Computed values

InAl5PAs5 (space group R3) by GFN1-xTB (tight binding) → volume 22.2 Å³/atom
RuMoGe (space group P-6m2), (11-20) slab, film 10.5 angstroms in thickness by rev-vdW-DF2 (remark: doubtful: it includes the strain energy of another functional's geometry) → surface energy 2.38 J/m2
Zn2SnCdTe4 (space group I-4) by r2SCAN meta-GGA → lattice constant a 6.607 Å, lattice constant c 12.47 Å
Hf5Si3 (space group P63/mcm), Hf-site Mg (Mg_Hf) (15-fold site), 1 of 20 replaced by r2SCAN meta-GGA → substitution energy 1.42 eV